First-principles data

Crystal  Case  Functional  ΔrS(298 K, 1 bar) [J/(mol K)]  Change in zero-point energy on reaction [kJ mol⁻¹]
TaF₄ + SiCl₃F abstraction channel of the gas-phase TaF₅ + SiCl₃ reaction  -  ωB97X-D3(BJ)  2.3  1.6
gas-phase ligand-exchange reaction ScBr₃ + Al(CH₃)₂Cl → ScBr₂Cl + Al(CH₃)₂Br  -  ωB97X-D3(BJ)  10.4  0.0
gas-phase oxidative addition of HCl to Ru(CO)₃ to form RuHCl(CO)₃  -  ωB97X-D3(BJ)  -147.1  10.4
gas-phase oxidative addition of HI to RhCl(PF₃)₂ to form RhHClI(PF₃)₂  -  ωB97X-D3(BJ)  -150.8  9.7
reaction of InF₃ with N₂H₄ to form In(NH₂NH)F₂ and HF in the gas phase  -  ωB97X-D3(BJ)  1.3  -8.9
the gas-phase reaction Hf(CH3)2Cp2 + Si(O)(OSiH3)2 → Hf(OSi(CH3)(OSiH3)2)(CH3)Cp2  second reactant: a molecular model of a silanone, which is an Si=O; surface modeled: silica  ωB97X-D3(BJ)  -203.9  11.6
reaction of MoCl₄ with HCOOH to form Mo(HCOO)Cl₃ and HCl in the gas phase  -  ωB97X-D3(BJ)  -16.5  -10.5
gas-phase oxidative addition Rh(MeCp) + SiH2Cl2 → RhH(SiHCl2)(MeCp)  -  ωB97X-D3(BJ)  -186.1  5.5
gas-phase ligand-exchange reaction SiH₂Cl₂ + BH₃ → SiH₃Cl + BH₂Cl  -  ωB97X-D3(BJ)  10.1  1.9
gas-phase ligand-exchange reaction MoF₆ + BH₃ → MoHF₅ + BH₂F  -  ωB97X-D3(BJ)  36.7  7.1
the gas-phase abstraction Rh(EtCp)(chd) + H → Rh(cyclo[C(CHCH3)CHCHCHCH])(chd) + H2  chd: 1,3-cyclohexadiene  ωB97X-D3(BJ)  36.0  -11.9
the gas-phase oxidative addition IrCl(CO)2 + H2 → IrH2Cl(CO)2  -  ωB97X-D3(BJ)  -126.1  17.3
gas-phase protolysis MoOCl4 + HN(CH3)2 → MoO(N(CH3)2)Cl3 + HCl  -  ωB97X-D3(BJ)  -9.5  -12.4
gas-phase reaction in which HCl adds oxidatively to the acetylacetonato complex Rh(acac)(CO) to produce RhH(acac)Cl(CO)  acac: acetylacetonate  ωB97X-D3(BJ)  -144.0  8.8
gas-phase silylation SiH(N(CH3)2)3 + SiH4 → CH3N(CH3)Si(N(CH3)2)(SiH3)N(CH3)CH3 + H2  -  ωB97X-D3(BJ)  -12.9  -11.9
reaction of Zn(CH₃)₂ with HI to form Zn(CH₃)I and CH₄ in the gas phase  -  ωB97X-D3(BJ)  -14.6  13.4